DFT results

| formula | space group | system | method | remark | total magnetic moment per atom [μB per atom] |
|---|---|---|---|---|---|
| Co6NiGe2Si2 | P3m1, #156 | - | GGA-PBEsol | - | 0.22 |
| GdHgGa | P63/mmc, #194 | uniaxial strain ∥ [1-100]: +2% | vdW-DF2 | - | 2.45 |
| Sc4TiCd5 | P4/mmm, #123 | - | rev-vdW-DF2 | - | 0.12 |
| Al2CoCu2 | I4/mmm, #139 | - | DFT-LDA | - | 0.04 |
| Sc4WMn5 | P4/mmm, #123 | - | r²SCAN | doubtful | 1.38 |
| Rb2MnBr4 | Fmmm, #69 | uniaxial strain ∥ [001]: +2% | optPBE-vdW | - | 0.00 |
| Gd2B3C2 | Cmmm, #65 | uniaxial strain ∥ [001]: +0.75% | PBEsol+U | - | 2.06 |
| VPtAl | P63/mmc, #194 | in the MnPtAl lattice | vdW-DF-cx | - | 0.00 |
| EuMgSb | I4/mmm | - | r2SCAN+SOC | - | 2.34 |
| AlCo3 | R-3m, #166 | - | r²SCAN | - | 1.08 |
| Mn2RhSe4 | C2/m, #12 | parallel spin configuration | N12 | doubtful: it relaxed to a cell whose proportions differ from the given one's by over 8% | 0.38 |
| LaMnSiN | P4/nmm | -2.4% uniaxial strain along [001] | r²SCAN | - | 0.52 |
| VTi2Pt2S10 | P-3m1, #164 | - | HSE06+D3(BJ) | - | 0.07 |
| Pt4CoAl5 | P4/mmm, #123 | - | r²SCAN | - | 0.09 |
| CdNi5 | Cmmm, #65 | - | optPBE-vdW | - | 0.31 |
| Co2Ni2Cu3 | Imm2 | at 4 GPa | r²SCAN | - | 0.68 |
| rosiaite-type NiSb2O6 | P-31m, #162 | - | optB88-vdW | - | 0.22 |
| FeIr6Cu | P4/mmm | -2.4% uniaxial strain along [110] | LAK | - | 0.73 |
| HfCoPdIn | P4/nmm, #129 | - | GGA-PBEsol | doubtful | 0.17 |
| Mg2FeO4 | Cmmm | spins up-up-down | HSE | - | 0.10 |
| CsYMnCl6 | P-31c | - | BEEF-vdW | - | 0.56 |
| FeIrCuZn | F-43m, #216 | - | r²SCAN | - | 0.90 |
| FeSnPb | Ima2, #46 | spins antiparallel between neighbouring (110) planes | GGA-PBEsol | - | 0.00 |
| Co2CuAl4 | C2/m | - | r²SCAN | - | 0.32 |